Calculated properties

Within r2SCAN+rVV10, a surface O atom (bonded to Si, and to Hf of the adsorbate; 0.9 Å below the adsorbate-free surface's top heavy atom; one of 2 alike) beside reacted HfBr4 (split into Br3Hf (on O and Si) and Br (on Si)) on dried amorphous SiO2, with strained, exposed Si and 1.4 free OH per nm² (coverage 0.69 per nm²) (remark: one small patch, and a learned potential made the glass; the surface is metastable, as it has a lower form; other products may be lower) is found to have an O–Si bond length of 1.61 angstrom and a distance from surface O to the bonded Hf atom of the adsorbate of 1.90 angstrom.